CCSD(T)//PBE0-D3(BJ) run on gas-phase reaction Li(OtBu) → Li + OtBu (remark: not checked against measurements) finished: DH_298 (bond dissociation enthalpy) = 389.8 kJ mol⁻¹
CCSD(T)//PBE0-D3(BJ) run on gas-phase reaction SiF4(thf) → SiF4 + THF, thf: tetrahydrofuran (remark: not checked against measurements) finished: DH_298 (bond dissociation enthalpy) = 20.2 kJ mol⁻¹
CCSD(T)//PBE0-D3(BJ) run on the gas-phase reaction BMe2Et → BMe2 + Et (remark: not checked against measurements) finished: DH_298 (bond dissociation enthalpy) = 416.3 kJ mol⁻¹
PBE0-D3(BJ) run on the gas-phase reaction SnCl4(NHMe2) → SnCl4 + HNMe2 (remark: not checked against measurements) finished: DH_298 (bond dissociation enthalpy) = 80.4 kJ mol⁻¹, ΔS_rxn at 298 K and 1 bar = 162 J/(mol K)
PBE0-D3(BJ) run on gas-phase reaction Nb(NtBu)(NH2)3 → Nb(NtBu)(NH2)2 + NH2 (remark: not checked against measurements) finished: DH_298 (bond dissociation enthalpy) = 385.1 kJ mol⁻¹, ΔS_rxn at 298 K and 1 bar = 172 J/(mol K)
ωB97M(2)//PBE0-D3(BJ) run on the gas-phase reaction SiMe3(OPh) → SiMe3 + OPh (remark: not checked against measurements) finished: DH_298 (bond dissociation enthalpy) = 429.7 kJ mol⁻¹
r2SCAN-D4//PBE0-D3(BJ) run on the gas-phase reaction GaF3(NH2Me) → GaF3 + MeNH2 (remark: this method missed its lab check) finished: DH_298 (bond dissociation enthalpy) = 170.6 kJ mol⁻¹
ωB97M(2)//PBE0-D3(BJ) run on gas-phase reaction TaF4(hmds) → TaF4 + hmds, hmds: bis(trimethylsilyl)amido (remark: not checked against measurements) finished: DH_298 (bond dissociation enthalpy) = 453.0 kJ mol⁻¹
PBE0-D3(BJ) run on gas-phase reaction SnCl2(NH2Me) → SnCl2 + MeNH2 (remark: not checked against measurements) finished: DH_298 (bond dissociation enthalpy) = 104.9 kJ mol⁻¹, ΔS_rxn at 298 K and 1 bar = 150 J/(mol K)
ωB97M-V//PBE0-D3(BJ) run on the gas-phase reaction BiCl2(NCO) → BiCl2 + NCO (remark: not checked against measurements) finished: DH_298 (bond dissociation enthalpy) = 279.6 kJ mol⁻¹, Gibbs free energy of reaction at 298 K and 1 bar = 233 kJ mol⁻¹, Gibbs free energy of reaction at 500 K and 1 bar = 199 kJ mol⁻¹, Gibbs free energy of reaction at 700 K and 1 bar = 166 kJ mol⁻¹
CCSD(T)//PBE0-D3(BJ) run on gas-phase reaction TeH(NMe2) → TeH + NMe2 (remark: not checked against measurements; spin-orbit coupling is treated only roughly) finished: DH_298 (bond dissociation enthalpy) = 172.3 kJ mol⁻¹
r2SCAN-D4//PBE0-D3(BJ) run on gas-phase reaction Ga(SiH3)Cl2 → Ga(SiH3)Cl + Cl (remark: not checked against measurements) finished: DH_298 (bond dissociation enthalpy) = 412.6 kJ mol⁻¹
PBE0-D3(BJ) run on gas-phase reaction AuCl(C2Me2) → AuCl + butyne, C2Me2: 2-butyne, butyne: 2-butyne (remark: this method missed its lab check) finished: DH_298 (bond dissociation enthalpy) = 204.9 kJ mol⁻¹, ΔS_rxn at 298 K and 1 bar = 147 J/(mol K)
PBE0-D3(BJ) run on gas-phase reaction TaCl2(OH)3 → TaCl(OH)3 + Cl finished: DH_298 (bond dissociation enthalpy) = 414.4 kJ mol⁻¹, ΔS_rxn at 298 K and 1 bar = 149 J/(mol K)
r2SCAN-D4//PBE0-D3(BJ) run on the gas-phase reaction ZnMe(NEt2) → ZnMe + NEt2 (remark: not checked against measurements) finished: DH_298 (bond dissociation enthalpy) = 279.5 kJ mol⁻¹
ωB97M(2)//PBE0-D3(BJ) run on gas-phase reaction Ge(MeCp)2 → Ge(MeCp) + MeCp (remark: not checked against measurements) finished: DH_298 (bond dissociation enthalpy) = 275.1 kJ mol⁻¹